Simulation summary

Within DFT-r2SCAN, orthorhombic Y2ScIn2 (Immm) is found to have a lightness in the CIE L*a*b* color space of 72, an a* coordinate in CIELAB color space of 5, a yellowness (b*) of 8 and a colour coordinate C* (CIELAB) of 10.

Within DFT-r2SCAN, orthorhombic Bi6Cr2O15 (Ccc2) is found to have a hole mass along the a-axis of 7.0 m₀, a hole eff. mass (c direction) of 14 m₀ and a m*_h,b of 29 m₀.